Calculated properties

rev-vdW-DF2//r2SCAN+rVV10 gives 3-hexyne adsorbed on hydroxylated α-Al2O3(0001), with 15.3 bridging OH per nm² (intact molecule, surface coverage 0.73 nm^-2) (remark: not checked against measurements) an adsorption energy (negative if bound) of -0.68 eV. rev-vdW-DF2//r2SCAN+rVV10 predicts that SiMe3(OH) adsorbed on amorphous SiO2 with 4.1 OH per nm² (intact molecule, surface coverage 0.69 nm^-2) (remark: the same calculation in r2SCAN+rVV10 missed its lab check; one small patch, and a learned potential made the glass; the surface is metastable, as it has a lower form) has an adsorption energy (negative if bound) of -1.09 eV. vdW-DF2 predicts that MeOH adsorbed on Mo(110), with half a layer of O in threefold hollows (2×1) (intact molecule, surface coverage 0.89 nm^-2) (remark: not checked against measurements) has an adsorption energy (negative if bound) of -0.69 eV. optB88-vdW//rev-vdW-DF2 gives CH3 adsorbed on the Ru(10-11) surface (remark: the same calculation in rev-vdW-DF2 missed its lab check) an adsorption energy (negative if bound) of -2.50 eV and a formation energy (against CH4(g) and H2(g)) of -0.09 eV. HSE06-D3//r2SCAN+rVV10 predicts that MoOCl4/Si(100)-(2×1)-H (one H bonded to each dimer atom) (intact molecule, surface coverage 0.85 nm^-2) (remark: not checked against measurements; partly dissociated, with a bond stretched by over 18%; at best metastable, as a reacted form is lower in r2SCAN+rVV10; a bond of the surface opens) has an adsorption energy (negative if bound) of -1.86 eV. ωB97M-V//r2SCAN+rVV10 predicts that HBr adsorbate on monoclinic HfO2(001) bearing 7.6 bridging F per nm² from fluorination (intact molecule, surface coverage 0.95 nm^-2) (remark: not checked against measurements; one of several forms of this termination; the surface is metastable, as it has a lower form; at best metastable, as a reacted form is lower in r2SCAN+rVV10) has an adsorption energy (negative if bound) of -0.61 eV. vdW-DF2 gives WF6 on the 0.5 ML threefold-O (2×1) precovered W(110) surface (intact molecule, surface coverage 0.88 nm^-2) (remark: not checked against measurements) an adsorption energy (negative if bound) of -0.12 eV. rev-vdW-DF2 gives SF6 adsorbed on bare Pt(111) (coverage 0.94 per nm², intact) (remark: the same calculation in r2SCAN+rVV10 missed its lab check) an adsorption energy (negative if bound) of -0.21 eV. ωB97M-V//r2SCAN+rVV10 gives H2O2 on chlorinated r-TiO2(110) with terminal and bridging Cl densities of 2.6 and 2.6 nm⁻² (intact molecule, surface coverage 0.87 nm^-2) (remark: not checked against measurements; depends on the slab's thickness; at best metastable, as a reacted form is lower in r2SCAN+rVV10) an adsorption energy (negative if bound) of -1.29 eV. HSE06-D3//r2SCAN+rVV10 predicts that clean beta-phase Ga2O3(010) substrate after Cl2 adsorption (intact molecule, surface coverage 0.73 nm^-2) (remark: not checked against measurements; the surface is metastable, as it has a lower form; at best metastable, as a reacted form is lower in r2SCAN+rVV10) has an adsorption energy (negative if bound) of -0.72 eV. ωB97M-V//r2SCAN+rVV10 gives atomic O adsorbed on Si0.5Ge0.5(100), with OH on each dimer's Si and H on its Ge, on alternate sides of the row (at an adsorbate coverage of 0.82 per square nanometre) (remark: not checked against measurements; one random arrangement of the alloy; a bond of the surface opens) an adsorption energy (negative if bound) of -6.81 eV and an adsorption energy (against half a free O2 molecule) of -4.13 eV. rev-vdW-DF2 predicts that OH on the clean TiN(111) surface, Ti-terminated (intact molecule, surface coverage 1.08 nm^-2) (remark: the same calculation in r2SCAN+rVV10 missed its lab check; at best metastable, as a reacted form is lower in r2SCAN+rVV10) has an adsorption energy (negative if bound) of -5.78 eV. vdW-DF2 gives atomic N adsorbed on Ir(111), with a quarter layer of O in fcc hollows (2×2) (coverage 0.98 per nm²) (remark: not checked against measurements) an adsorption energy (negative if bound) of -4.42 eV and an adsorption energy (against half a free N2 molecule) of 0.70 eV. r2SCAN+rVV10//rev-vdW-DF2 gives BH3 adsorbed on Rh(111) precovered with 1.3 acac per nm² (1.57 nm² cell, acac: acetylacetonate) (remark: the same calculation in rev-vdW-DF2 missed its lab check on clean surfaces; the slab's lower magnetic state isn't used) an adsorption energy (negative if bound) of -3.01 eV. CCSD(T)-corrected RPA+rSE//r2SCAN+rVV10 predicts that AlMe3 adsorbed on 4H-SiC(000-1), with one H on each top C atom (intact molecule, surface coverage 1.02 nm^-2) (remark: not checked against measurements; the cluster correction is less sure than usual; counts from the monomer, though the vapour can be largely dimers) has an adsorption energy (negative if bound) of -0.38 eV. rev-vdW-DF2//r2SCAN+rVV10 gives HBr adsorbed on fluorinated rutile SnO2(110), with 4.7 terminal F and 4.7 bridging F per nm² (coverage 0.78 per nm², intact) (remark: not checked against measurements; depends on the slab's thickness) an adsorption energy (negative if bound) of -0.33 eV.